LuMoO4 (P-1), window: 120 400 / r2SCAN / dS/dΩ of the strongest Raman line within 120–400 cm⁻¹: 452.1 10⁻⁹ per cm and steradian / differential Raman cross-section per unit volume summed over all non-LO lines between 120 and 400 cm⁻¹: 2341.4 10⁻⁹ per cm and steradian / area of the dominant Raman band in the 120–400 cm⁻¹ window normalised to the whole-spectrum area: 10 % / ω_max(Γ) without LO-TO splitting: 834 cm^-1